Calculated properties

* non-crystalline In0.1429Ga0.1429Zn0.1429O0.5714, H_i, mean over sites, Fermi level at the valence band's top, against H2 molecules: hybrid DFT (HSE06) (remark: this method failed its lab check; a learned potential made the glass) formation energy (charge +1) -3.11 eV, formation energy (charge -1) 3.90 eV
* non-crystalline Al0.5N0.5, B_Al, mean over sites, Fermi level at the valence band's top, against α-rhombohedral B and fcc Al: DFT (r2SCAN) (remark: the same calculation in HSE06 failed its lab check in oxides; a learned potential made the glass) formation energy (charge +1) 1.96 eV, formation energy (charge 0) 1.98 eV, formation energy (charge -1) 4.68 eV